r2SCAN+rVV10 gives trigonal Zr4LiS7 (P-3m1, #164) a shear modulus μ of 30 GPa and an elastic modulus of 74 GPa. r2SCAN meta-GGA gives LiAg4 (I4/m) a shear modulus μ of 27 GPa and an elastic modulus of 72 GPa. r2SCAN meta-GGA gives BeSnP2 (I-42d) a shear modulus μ of 55 GPa and an elastic modulus of 134 GPa. r2SCAN+U predicts that CuVO2 (C2/m) has a shear modulus μ of 50.7 GPa and an elastic modulus of 138 GPa. DFT (PBEsol) gives tetragonal osmium digermanide (P4/mmm, #123) a shear modulus μ of 69 GPa and an elastic modulus of 181 GPa. r2SCAN meta-GGA predicts that NaLaSn2(P2S6)2 (P1) has a shear modulus μ of 14 GPa and an elastic modulus of 36 GPa. r2SCAN+U gives rhombohedral RhFeO3 (R-3, #148) a shear modulus μ of 79 GPa and an elastic modulus of 213 GPa. r2SCAN+rVV10 gives LiPrTe (I4/mmm) a shear modulus μ of 34 GPa and an elastic modulus of 84 GPa.